Calculations on an O atom (bonded to 1 In, 1 Ga and 1 Zn; 1.96 Å from the defect) at an O vacancy holding two H (charge +2; as one H on metal and a hydroxyl; the missing O was bonded to 2 In, 1 Ga and 1 Zn; nearest metals Ga at 1.7 Å, Zn at 2.0 Å, In at 2.6 Å, In at 2.9 Å and Ga at 3.1 Å) in amorphous InGaZnO4 of low density (5.53 g/cm³) with r2SCAN (remark: such values missed their lab check; a learned potential made the glass) yield a C_Q(¹⁷O) of -4.55 MHz and an electric field gradient asymmetry parameter of 0.83.